A surface Ti atom (bonded to 5 N, and to O of the adsorbate; 0.1 Å below the adsorbate-free surface's top heavy atom; one of 2 alike) beside reacted hexafluoroacetylacetone (enol) (split into C5H2F5O2 (on Ti) and F (on Ti)) on clean (100) surface of TiN (surface coverage 0.86 nm⁻²) was studied in r2SCAN ΔSCF on r2SCAN+rVV10 geometries (remark: its lab check passed, but had no case like this; other products may be lower), where its Ti 2p3/2 chemical shift referenced to the substrate's own Ti 2p3/2 line equals 0.18 eV, its Ti 2p3/2 initial-state shift vs. the substrate line equals 0.25 eV and its final-state contribution to the Ti 2p3/2 core-level shift relative to the substrate peak equals -0.07 eV. Within RPBE ΔSCF on r2SCAN+rVV10 geometries, a surface Ti atom (bonded to 8 Si, and to 5 C of the adsorbate; 0.5 Å above the adsorbate-free surface's top heavy atom) beside reacted Pt(MeCp)Me3 (split into C3H9Pt (on Si and Ti) and C6H7 (on Ti)) on bare C54-TiSi2(001) (coverage 0.64 per nm²) (remark: its lab check passed, but had no case like this; the thin slab distorts; the surface is metastable, as it has a lower form; other products may be lower) is found to have a Ti 2p3/2 chemical shift referenced to the substrate's own Ti 2p3/2 line of 0.86 eV. Within r2SCAN ΔSCF on r2SCAN+rVV10 geometries, a surface Ti atom (bonded to 5 O, and to Cl of the adsorbate; 0.5 Å below the adsorbate-free surface's top heavy atom; one of 3 alike) beside the adsorbed product of the step HfCl3* → HfCl2* + Cl* (earlier: HfCl4 dissociates at its bond to Cl) on clean anatase TiO2(101) (surface coverage 0.86 nm⁻²) (remark: its lab check passed, but had no case like this; the product may have lower forms; less sure for a transition metal in a compound) is found to have a Ti 2p3/2 chemical shift referenced to the substrate's own Ti 2p3/2 line of -0.27 eV, a Ti 2p3/2 initial-state shift vs. the substrate line of -0.32 eV and a final-state contribution to the Ti 2p3/2 core-level shift relative to the substrate peak of 0.05 eV.